When Bi substituting for Sn (next to 3 S and 3 Se) in PbSn2SSe2 (P3m1) (25% Bi) is calculated with r²SCAN+rVV10 (remark: doubtful), the net spin magnetic moment per cell is 0.225 Bohr magnetons and the largest atomic spin magnetic moment is 0.034 Bohr magnetons.
When a neutral aluminum vacancy (VAl) (site 2 of 3) in Al3Ga5Se6S2 (P3m1, No. 156) (supercell size: 48 atoms) is calculated with PBE+D3(BJ) (remark: doubtful: the moment doesn't fit the electron count, so bands are partly filled on this k-mesh), the net spin magnetic moment per cell is 0.625 Bohr magnetons and the largest atomic spin magnetic moment is 0.029 Bohr magnetons.